At the r2SCAN molecular dynamics level, the molybdenum recoil atom in MoS₂ (2H, 6-fold S-coordinated PKA, 150 atoms, T = 0 K, r2SCAN+rVV10 lattice constants, PKA direction [-1 0.73 0.27 -0.02] at 55° to a bond, impact parameter 0.8 Å on the Mo atom 3.1 Å ahead, one run, E_PKA = 42.8 eV) shows a distance of the primary knock-on atom (PKA) from its initial position at 69.3 fs of 3.08 Å, a distance of the primary knock-on atom (PKA) from its initial position at 102.54 fs of 3.37 Å, a distance of the primary knock-on atom (PKA) from its initial position at 150.75 fs of 2.93 Å, a distance of the primary knock-on atom (PKA) from its initial position at 226.68 fs of 2.51 Å, a distance of the primary knock-on atom (PKA) from its initial position at 341.88 fs of 3.27 Å and a distance of the primary knock-on atom (PKA) from its initial position at 509.46 fs of 4.00 Å. At the rev-vdW-DF2 level, the band of the symmetric C-H stretch of CH3 bonded to C (3 modes per cell) at the reacting site after the step O-HfCl3* + tBuOH → O-HfCl2(OtBu)* + HCl (earlier: HfCl4 binds at O-H and loses Cl as HCl) on (101) surface of α-cristobalite SiO₂ with 4.9 Q³ silanols/nm² (slab model with a cell area of 1.6 nm²) (remark: not checked against measurements; the product may have lower forms) shows an out-of-plane IR intensity per cell of 3.6 km/mol.